First-principles data

| formula | symmetry | system | functional | remark | result |
|---|---|---|---|---|---|
| α-quartz SiO2(0001) with 9.7 geminal silanols per nm² | - | etch step (*O)2SiF2 + ClF3(g) → (*O)SiF3 + *OClF2 (ClF3 breaking the Si-O back bond), 1.44 nm² cell | HSE06-D3(BJ)//r2SCAN+rVV10 | - | theoretical gap of the thin slab with its surface states (before the step) 7.41 eV; highest occupied level of the slab (before the step, relative to vacuum) -9.10 eV; lowest unoccupied level of the slab (before the step, relative to vacuum) -1.69 eV; theoretical gap of the thin slab with its surface states (with the products adsorbed) 4.71 eV |
| gallium zinc oxide (amorphous, 1 Ga per 2 Zn) | - | Zn atom (bonded to 5 O; 3.04 Å from the defect) at interstitial H (charge -1; as a hydroxyl; nearest metals Zn at 2.5 Å, Ga at 2.5 Å, Zn at 2.6 Å, Zn at 2.7 Å and Zn at 3.0 Å) | r²SCAN | not checked against measurements; a learned potential made the glass; metals trap two of the electrons, and in HSE06 such forms are almost never as stable as charge +1; includes a lasting rearrangement of the glass; without the cell's charged background, about 0.2 eV higher per unit of positive charge; with the core hole its sign may differ | initial-state Zn 1s binding-energy shift (relative to its element's mean in the defect-free film) 0.46 eV; initial-state Zn 1s binding-energy shift (relative to the same atom without the defect) 0.38 eV |
| the intermediate in the aqueous cleavage of the Si-C bond of SiH-CH2 at a corner of the cage Si4(CH2)6, whose other corners bear H (a cluster model of SiC) by HF | - | 3 further explicit waters, etchant at 1 mol/L, direct path with no adduct; at this point: with the bond whole | B3LYP-D4/C-PCM | - | Si-C distance (bond to the leaving group) 1.975 Å |
| a-InGaZnO (In:Ga:Zn = 1:2:1) | - | Ga atom (bonded to 4 O; 3.64 Å from the defect) at an O vacancy (charge 0; the missing O was bonded to 1 In and 2 Ga; nearest metals Ga at 1.4 Å, Ga at 1.5 Å, In at 3.3 Å, In at 3.4 Å and Ga at 3.5 Å) | LAK on r2SCAN geometries | such values missed their lab check; a learned potential made the glass; includes a lasting rearrangement of the glass | quadrupole coupling C_Q of ⁷¹Ga -23.9 MHz |
| Ru(CO)4 adsorbed on CsCl-type RuSi(110), Ru/Si termination, Si precoverage 14.4 nm⁻² | - | surface cell area 0.97 nm² | optB88-vdW//rev-vdW-DF2 | the same calculation in rev-vdW-DF2 missed its lab check on clean surfaces; an adsorbed state may be short-lived | adsorption energy (negative if bound) -2.18 eV |
| first intermediate in the aqueous oxidation of the Si-P bond of Si(OH)3-PH2 (a cluster model of phosphorus-doped silicon) by HO2⁻ | - | 3 further explicit waters, etchant at 1 mol/L, multistep oxidation; at this point: adduct | B3LYP-D4/C-PCM | - | Si-P distance (bond to the leaving group) 2.299 Å |
| tetragonal BaTiO3 | P4mm | Ir on Ba's site | HSE | the perfect host is probably unstable at 0 K; a charge may not be stable | zero phonon line (electron capture at charge +2) 2.04 eV; relaxation energy (electron capture at charge +2) 0.95 eV; mean phonon energy (electron capture at charge +2) 70 meV; lower bound on the Huang Rhys factor (electron capture at charge +2) 13.6; classical barrier to nonradiative capture (electron capture at charge +2) 0.31 eV; emission peak if radiative (electron capture at charge +2) 1.08 eV |
| indium gallium oxide (amorphous, 3 In per 1 Ga) | - | H atom (neighbours In at 1.73 Å (which has 4 O), In at 2.01 Å (5 O); nearest O at 2.28 and 2.46 Å) at interstitial H (charge -1; as H on metal; nearest metals In at 1.7 Å, In at 2.0 Å, In at 3.0 Å, In at 3.3 Å and In at 3.4 Å) | HSE06 on r2SCAN geometries | such values missed their lab check, which had only other elements; a learned potential made the glass; usually not the lowest form at this charge | quadrupole coupling C_Q of ²H 0.084 MHz; field-gradient asymmetry η 0.05 |
| a-InGaZnO (In:Ga:Zn = 2:3:1) | - | O atom (bonded to 2 In and 1 Ga; 3.74 Å from the defect) at an O vacancy (charge 0; the missing O was bonded to 1 In and 2 Ga; nearest metals Ga at 1.6 Å, In at 1.7 Å, Ga at 2.8 Å, Ga at 3.2 Å and Ga at 3.6 Å) | r²SCAN | such values missed their lab check; a learned potential made the glass; includes a lasting rearrangement of the glass | quadrupole coupling C_Q of ¹⁷O 5.34 MHz; field-gradient asymmetry η 0.29 |
| reaction Ru(C6H6)(chd)* → Ru(cyclo[CCHCHCHCHCH])(chd)* + H* on Ru(0001) precovered with 7.5 CO per nm² | - | 1.59 nm² cell, chd: 1,3-cyclohexadiene | harmonic transition-state theory on RPBE//rev-vdW-DF2 | the reactant is unbound in this method, so this means little | log10 of the forward rate constant in s⁻¹ (200 °C) 8.4; log10 of the forward rate constant in s⁻¹ (300 °C) 9.3; log10 of the forward rate constant in s⁻¹ (400 °C) 10.0 |
| Ba-doped monoclinic HfO2 (P21/c) with Ba on 6.25% of cation sites and charge-compensating vacancies on 3.12% of O sites | - | on a (111) polar-phase template at +2% epitaxial strain, in its own energetically favored orientation, one Hf30Ba2O62 quasirandom configuration | r²SCAN | not checked against measurements; the monoclinic phase is strongly distorted | mean static permittivity (at fixed strain) 25.8; static permittivity normal to the film (at fixed strain, with its long axis at about 55° to the film's normal, its twofold axis at about 55° to the film's normal and the normal within its acute angle) 20.7; mean optical permittivity 4.44; lowest principal static permittivity (at fixed strain) 18.0; middle principal static permittivity (at fixed strain) 23.2; highest principal static permittivity (at fixed strain) 36.2 |
| gaseous Ta(CH3O)3Br2 | - | - | ωB97X-D3(BJ) | - | dipole moment 2.07 D |
| amorphous Ta2O5 with a surface OH density of 4.7 nm⁻² | - | N atom (in C8H26HfN4; bonded to H, 2 C and Hf; donating an H bond to O; one of 2 alike) of reacted Hf(NMe2)4 (turned into C8H26HfN4 (with H2 from the slab, on O)), 0.79 nm⁻² coverage | r2SCAN on r2SCAN+rVV10 geometries | one small patch, and a learned potential made the glass; the surface is metastable, as it has a lower form; other products may be lower | Bader charge of N (ground state) -1.24 e; Bader charge of N (with the core hole, counting its charge) -1.22 e; adsorbate's gain of Bader electrons with the core hole (which overstates the charge transfer) 0.10; range of the initial-state N 1s shifts over the like atoms (highest less lowest) 0.24 eV |
| an O vacancy with added H near the interface of amorphous Al2O3 on amorphous SiO2 | - | 2.1 Å into the amorphous Al2O3 from interface 1 | HISS | one site in one model; an unsure charge correction; a lower structure may be missing; the passivant doesn't stay bonded at the defect; its depth differs with its charge; not checked against measurements | binding energy (positive if bound) relative to a free H atom (charge +2 before and after) 0.22 eV; binding energy (positive if bound) relative to a free H atom (Fermi level at the VBM of amorphous Al2O3) 4.58 eV |
| Si(110) surface with each topmost Si atom bonded to one H atom | - | etch step (*Si)(*SiH)2Si• + CCl4(g) → (*Si)(*SiH)2SiCl + CCl3(g) (the dangling bond taking Cl from CCl4), 1.25 nm² surface cell | HSE06-D3(BJ)//r2SCAN+rVV10 | its k-points omit Γ, so the gap may be too wide | theoretical gap of the thin slab with its surface states (before the step) 1.57 eV; highest occupied level of the slab (before the step, relative to vacuum) -5.28 eV; lowest unoccupied level of the slab (before the step, relative to vacuum) -3.71 eV; theoretical gap of the thin slab with its surface states (after the step, with any gaseous product gone) 2.52 eV; highest occupied level of the slab (after the step, with any gaseous product gone, relative to vacuum) -5.72 eV; lowest unoccupied level of the slab (after the step, with any gaseous product gone, relative to vacuum) -3.20 eV |
| freestanding hexagonal BN monolayer with one B atom replaced by Zn and one H atom adsorbed next to it | - | - | HSE | depends on the cell's size; not checked against measurements | formation energy when neutral (from hcp Zn, H2 gas and α-B) 5.07 eV |